{"compound": "WMoSe2STe", "system": "freestanding sheet", "method": "Stillinger-Weber (force field)", "mixing enthalpy ΔH_mix with respect to WMoS3Te and WMoSe3Te in the same 2D structure [meV/atom]": 6.295}
{"compound": "WMoSeS2Te", "system": "freestanding sheet", "method": "MACE-MPA-0 (machine-learned potential)", "mixing enthalpy ΔH_mix with respect to WMoS3Te and WMoSe3Te in the same 2D structure [meV/atom]": 6.667}